First-principles data

With DD-PBE0 on HSE06 geometries, we obtain for a defect pair of a N-for-O substitution and a Zr-for-Hf substitution in m-hafnia (charge +2, spin 1/2, on the O site with 3 Hf at a mean 2.08 Å, about C1 symmetry, nucleus: O with 3 Hf at 2.05 to 2.11 Å, 2.69 Å from the atom with the most spin) a Fermi contact hyperfine coupling a_iso of ¹⁷O of -8.91 MHz, an anisotropic part b of the ¹⁷O hyperfine interaction (A∥ = a_iso + 2b) of -5.08 MHz, a ¹⁷O C_Q of -0.91 MHz and a Voronoi atomic spin population ρ of 0.028 electrons.